First-principles data

PBE0@PBE run on rhombohedral NaLiNb2O6 (R3, no. 146), Na_{Li}[0] defect, cell size N_atoms = 40 finished: calculated largest Eg near the Fermi energy = 5.745 eV, calculated electronic gap between occupied and empty levels = 5.745 eV
HSE03 run on orthorhombic Ba2Sr2MoRuO8 (Amm2, no. 38) finished: calculated largest Eg near the Fermi energy = 0.589 eV, calculated electronic gap between occupied and empty levels = 0.589 eV